When Ti$_2$O$_3$(OH)$_2$·2H$_2$O (#2) is calculated with DFT (r2SCAN), the E$_{form}$ is -1.9 eV atom⁻¹.
When Y$_3$Al$_7$C$_7$ (#147) is calculated with DFT (r2SCAN), the mean atomic volume is 13 Å3/atom.
When Cr3Si-type Ti$_3$Hg is calculated with r²SCAN, for the best-conducting or the mean polarisation, the lowest plasmon energy for the most conductive or the average polarisation is 6.57 eV.
When Mg$_3$N (#194) is calculated with DFT-PBE, the ρ$_{calc}$ is 2.06 g/cc, the energy relative to competing phases is 90 meV atom⁻¹, the atomization energy per atom is 2.81 eV atom⁻¹ and the D(E$_F$) is 0.28 per eV per atom.